First-principles data

| crystal | system | theory | remark | result |
|---|---|---|---|---|
| a free-standing (111) film of 5 cation layers cut from polar orthorhombic (Pca21) HfO2 | polar axis c, bare | r²SCAN on r²SCAN+rVV10 geometries | not checked against measurements | bulk energy of the parent phase with respect to monoclinic P21/c bulk 61.7 meV per cation; vacuum level offset ΔE$_{vac}$ (positive polar face minus negative polar face) -2.24 eV |
| unsupported (110) nanosheet comprising 8 cationic layers of c-ZrO$_2$ (Fm-3m) | with 2 H2O taken up on each face per 36 Å² cell | LDA on r²SCAN+rVV10 geometries | not checked against measurements | bulk energy of the parent phase with respect to monoclinic P21/c bulk 94.9 meV per cation |
| unsupported 2-cation-layer (001) slab cleaved from ferroelectric o-Hf$_{0.5}$Zr$_{0.5}$O$_2$ (Pca21) | polar axis c, Hf and Zr in alternate planes, bare, faces named by its polarization as cut | PBEsol on r²SCAN+rVV10 geometries | not checked against measurements | bulk energy of the parent phase with respect to monoclinic P21/c bulk 55.8 meV per cation |